trigonal tantalum heminitride (Ta2N) in P-31m, #162, He interstitial defect, additional low-energy He_i geometry, neighbours Ta ×4 and N ×1, nearest pristine-lattice Ta site at 1.72 Å / RPBE on rescaled r2SCAN geometries (remark: not checked against measurements) / relative energy E_rel with respect to the site most favoured by r2SCAN (He with 3 Ta and 3 N neighbours, no zero-point correction) 0.04 eV